Compound	Space group	System	Theory	Remark	Result
3C-carborundum	F-43m	Pb<sub>C</sub> center, charge +3, 3 unpaired electrons, no free-carrier scattering	r2SCAN + T-matrix and Boltzmann transport	this method missed its lab check on dopants that give free carriers; the defect's scattering is probably a little low; leaves out scattering by the defect's spin or reorientation; rough, as it's largely extrapolated to long waves	lattice thermal conductivity at 300 K (1e21 defects/cm³) 35.6 W/(m K)
wurtzite zinc monoxide	-	Br<sub>O</sub> center, charge +1, no free-carrier scattering, 1e20 defects/cm³	PBEsol (partly with r2SCAN force constants) + T-matrix and Boltzmann transport	the same calculation in r2SCAN missed its lab check on dopants that give free carriers; the defect's scattering is probably a little low	lattice thermal conductivity at 300 K (perpendicular to c) 27.8 W/(m K); lattice thermal conductivity at 300 K (along c) 31.7 W/(m K)
β-Ga2O3	C2/m	Sr on Ga's site, octahedral Ga site, charge -1, no free-carrier scattering, 1e20 defects/cm³, averaged over directions	HSE06 (partly with r2SCAN force constants) + T-matrix and Boltzmann transport	the same calculation in r2SCAN missed its lab check on dopants that give free carriers; the defect's scattering is probably a little low	lattice thermal conductivity at 300 K (free paths limited by boundaries to 20 nm) 4.86 W/(m K); lattice thermal conductivity at 300 K (free paths limited by boundaries to 100 nm) 7.21 W/(m K); lattice thermal conductivity at 300 K (free paths limited by boundaries to 1000 nm) 10.4 W/(m K)